Simulation summary

Crystal & Symmetry & Case & Theory & Remark & Highest Γ-point phonon frequency [1/cm] \\
\hline
tetragonal NbAgRb₂O₄ & #121 & - & DFT-r2SCAN & without LO-TO splitting & 803 \\
AgAu & Pmma & on the lattice of PdAu & N12 & without LO-TO splitting & 190 \\
monoclinic Zn₃BeSe₄ & #6 & +2.4% equibiaxial strain in (010) & DFT-r2SCAN & without LO-TO splitting & 443 \\
tetragonal LiFe₅ & #123 & - & DFT-r2SCAN & without LO-TO splitting & 377 \\
cubic AgNa₃F₃Br & #221 & - & DFT-HSE06 & without LO-TO splitting & 342 \\
rhombohedral ZnK₂GeCl₆ & #146 & ε_biax = +3% in the (10-10) plane, all other strains zero & DFT-r2SCAN & without LO-TO splitting & 346 \\
trigonal AgScSe₂ & #156 & - & SevenNet-0 (machine-learned potential) & without LO-TO splitting & 229 \\
hexagonal molybdenum diarsenide (MoAs₂) & #194 & - & DFT-PBEsol & without LO-TO splitting & 366 \\